Calculated properties

Cs2BaFe12O20 (Fm-3); r2SCAN+U; max. atomic moment: 3.67 μ_B; μ0M: 0.00 T; min(E_non-FM) − EFM: -288.9 meV per magnetic atom
LaAuRuO4 (Pmc21); r²SCAN; volume per atom: 14 Å3/atom
KScO2 (R-3m); r²SCAN; B0: 109 GPa
ScVMoO7 (Pnma); r2SCAN+rVV10; E_f: -2.7 eV/atom
Nb7Mn4Pd2 (C2/m); r²SCAN; max. atomic moment: 3.25 μ_B; μ0M: 0.00 T; abs(P(EF)): 0.00 %; min(E_non-FM) − EFM: -86 meV per magnetic atom
AgCo2O4 (C2/m); r2SCAN+U; magnetic moment: 0.1 μB per atom
Sc2Re (P-3m1); r²SCAN; E_f: -0.1 eV/atom
ScHf2N (C2221); r²SCAN; E_f: -1.0 eV/atom